First-principles data

r²SCAN gives Ru9Al (P-6m2) (-1.5% biaxial strain in the (11-20) plane) a strain normal to the (11-20) plane of 1.091 %.